First-principles data

Crystal, System, Theory, Remark, Energy of the 0/-1 charge transition level above the valence-band maximum of silicon [eV]
Si2N• dangling-bond center near the nitrided SiO2/Si(110) interface, 0.2 Å into the Si from interface 2, HISS, one site in one model; one charge is only metastable; the defect moves or rebonds away from this site; the same calculation in HSE06 failed its lab check, 1.70